{"formula": "La3PdAg2In3", "sg": "P-62m", "case": "(11-20) surface, ending in half a plane of In over PdAg2 and, on the other side, ending in half a plane of In over In", "xc": "r²SCAN", "mean surface energy [J/m²]": 1.04, "mean tensile surface stress averaged over directions [N/m]": 0.6}
{"formula": "cubic Pb3SnTe4", "sg": "Pm-3m", "case": "(110) surface plane, half a layer of Pb2Te2 termination above PbSnTe2", "xc": "r2SCAN+rVV10", "outer atoms move out from slab middle (Pb) [Å]": -0.29, "outer atoms move out from slab middle (Te) [Å]": -0.08}
{"formula": "monoclinic AsSe2", "sg": "C2/m", "case": "(001) surface plane, Se termination above Se and As, from the bulk band edges", "xc": "HSE", "ionization energy [eV]": 5.35}
{"formula": "monoclinic HfO2", "sg": "P2_1/c", "case": "complex formed by W replacing Hf and interstitial H (W_Hf–H_i)", "xc": "HSE", "remark": "some electrons of W_Hf–H_i(-3) may be the host's own", "net spin moment (charge -3) [μB]": 0}
{"formula": "monoclinic Mo3Si4Y2", "sg": "P2_1/c", "case": "(010) surface plane, YMo termination above Si", "xc": "r²SCAN", "work function [eV]": 3.26}
{"formula": "CdP2Si chalcopyrite", "case": "antisite P on the Cd sublattice (P_Cd)", "xc": "r2SCAN with HSE06 band edges", "emission width at 300 K (hole capture at charge 0) [eV]": 0.34}
{"formula": "C4H5AgN2", "sg": "P21/c", "case": "P on N's site, site 4e at 0.34 0.75 0.36, in equilibrium with the phases into which the crystal would decompose", "xc": "r2SCAN+rVV10 with HSE06 band edges", "remark": "further charges may be stable", "formation energy with Fermi level in mid gap [eV]": 2.33}
{"formula": "alpha-Bi2O3", "sg": "P2_1/c", "case": "Bi vacancy (V_Bi), crystallographic site 4e, x/a = 0.02, y/b = 0.18, z/c = 0.36", "xc": "r2SCAN with HSE06 band edges", "remark": "further charges may be stable", "unpaired electrons (charge +2)": 1, "unpaired electrons (charge -1)": 0.00, "unpaired electrons (charge -3)": 0.00}